Calculations on In3AlGaSbAs4 (Cm) with MACE-MPA-0+D3(BJ) (machine-learned potential) yield a volume of 27.2 Å³/atom. Calculations on Bi3AsTe3 (P21/m) with PET-OMAD-S (machine-learned potential) yield a bulk modulus of 30 GPa. Calculations on the (100) surface of ZrMo4 (I4/m) (3.6 Å film) with HSE06 yield a density of states within about 0.2 eV of the Fermi level of 0.756 states/eV per atom. With WC, we obtain for MgAgPdZn (Pmmm) a volume of 15.4 Å³/atom. Calculations on the (010) face of Y6ZnSe5 (C2/m) (film 6.1 angstroms in thickness) with HSE06 yield a work function of 2.75 eV. With HSE06, we obtain for ScIrCoSn (F-43m) (remark: doubtful: it includes the strain energy of another functional's geometry) an energy of formation of -0.80 eV/atom. Calculations on the (100) surface of KAg2PSe4 (I-42m) (10.3 Å film) with HSE06 yield a mean distance to the nearest neighbour of 2.465 Å, a distance between the film's outermost nuclei of 9.772 Å and a shortest distance between two atoms of 2.198 Å. With PBEsol, we obtain for the (11-20) face of CaPdCuGa (R3m) (film 8.6 angstroms in thickness) a theoretical band gap of 0.00 eV. With PBEsol+DMFT, we obtain for Zr2RuPd (P4/mmm) a largest lasting moment of a d shell in the paramagnet of 0.026 μB and a largest instantaneous moment of a d shell of 1.479 μB. Calculations on the (110) face of CaYRh2 (P4/mmm) (film 4.8 angstroms in thickness) with PET-OMat-S (machine-learned potential) yield a surface energy of 0.95 J/m2. With TM, we obtain for D024 TiPd3 (P63/mmc) a density of states within about 0.4 eV of the Fermi level of 0.467 states/eV per atom. With PBEsol+D3, we obtain for the (100) face of Ga3NP2 (I-4m2) (film 7.3 angstroms in thickness) an ionization energy of 4.90 eV.